Simulation summary

Task: estimate the PBE result for IrPdNi2Si4 (Pm) (remark: doubtful: it includes the strain energy of another functional's geometry).
Answer: formation energy -0.5 eV per atom

Task: estimate the HSE06@PBE result for rhombohedral Ge2 Mg1 O6 Zn1 (R3, #146).
Answer: calculated smallest direct gap 4.935 eV